Simulation summary

| Compound | Space group | Theory | Remark | E$_{mix}$ (ref. NaRuF$_6$ and NaOsF$_6$, both P312) [meV atom⁻¹] |
|---|---|---|---|---|
| F$_{12}$Na$_2$OsRu | C2, no. 5 | BLYP | doubtful: it includes the strain energy of another functional's geometry | 0.037 |